r2SCAN run on PtTe2 (P-3m1), Sb substituting for Pt, 1 in 9 finished: near-Fermi-level density of states (DOS, window half-width ≈ 0.4 eV) = 0.356 states/eV per atom
SCAN+rVV10 run on CaSc2Pt3 (P4/mmm) finished: near-Fermi-level density of states (DOS, window half-width ≈ 0.4 eV) = 0.467 states/eV per atom
r2SCAN+rVV10 run on Ni9Zn2Sb (P4/mmm), neutral missing Ni atom (V_Ni) (site 2 of 4), calculated in a cell of 48 atoms finished: near-Fermi-level density of states (DOS, window half-width ≈ 0.4 eV) = 0.778 states/eV per atom, spin polarization near E_F = -47.30 %, total spin magnetic moment of the cell = 11.41 μB, largest on-site spin moment = 0.585 μB
r2SCAN run on FePt2Ni (P4/mmm) finished: near-Fermi-level density of states (DOS, window half-width ≈ 0.4 eV) = 0.642 states/eV per atom, spin polarization near E_F = -56.61 %, largest on-site spin moment = 3.501 μB
PBEsol run on WFePd6 (P4/mmm) finished: near-Fermi-level density of states (DOS, window half-width ≈ 0.4 eV) = 0.926 states/eV per atom, spin polarization near E_F = -48.55 %, largest on-site spin moment = 3.339 μB
OFR2 run on Nb4Mo3Rh (Pmmm), Mo-site Mn (Mn_Mo) (14-fold site), site fraction 1/12 finished: near-Fermi-level density of states (DOS, window half-width ≈ 0.4 eV) = 0.676 states/eV per atom
PBEsol run on TaMo4CN4 (P3m1), neutral Ta antisite on the Mo site (Ta_Mo) (site 1 of 4), calculated in a cell of 40 atoms finished: near-Fermi-level density of states (DOS, window half-width ≈ 0.4 eV) = 0.374 states/eV per atom
HSE06 run on Ca5Ge3O (Fmmm), Si substituting for Ge (8-fold site), 1 in 12 finished: near-Fermi-level density of states (DOS, window half-width ≈ 0.4 eV) = 0.428 states/eV per atom
LDA run on Mo3Cr13 (Amm2) finished: near-Fermi-level density of states (DOS, window half-width ≈ 0.4 eV) = 0.897 states/eV per atom
BEEF-vdW run on γ-Ti3O5 (C2/c), Si substituting for O (site 1 of 3), 1 in 20 finished: near-Fermi-level density of states (DOS, window half-width ≈ 0.4 eV) = 0.641 states/eV per atom
PBEsol run on CoNi3Ge2Si2 (Amm2), neutral Si vacancy (10-fold site), 32-atom cell finished: near-Fermi-level density of states (DOS, window half-width ≈ 0.4 eV) = 0.471 states/eV per atom
r2SCAN+rVV10 run on MgSc5Se6 (C2/m) finished: near-Fermi-level density of states (DOS, window half-width ≈ 0.4 eV) = 0.532 states/eV per atom